First-principles data

Task: estimate the HSE06 result for a Si vacancy with 2 N in place of 2 C beside it near the interface of nitrided SiO2 on the polar faces of 4H-SiC (3.2 Å into the 4H-SiC from interface 1, the Si face, (0001), of 4H-SiC against nitrided SiO2) (remark: one site in one model; this method missed its lab check).
Answer: isotropic C1̄3 hyperfine coupling of the atom with the most spin at charge state -1 104.7 MHz

Q: What does HSE06 give for C on O's site with added H near the interface of amorphous Al2O3 on bixbyite In2O3(001) (6.2 Å into the bixbyite In2O3 from interface 1) (remark: one site in one model; this method missed its lab check)?
A: The isotropic C1̄3 hyperfine coupling of the atom with the most spin at charge state 0 is 56.1 MHz.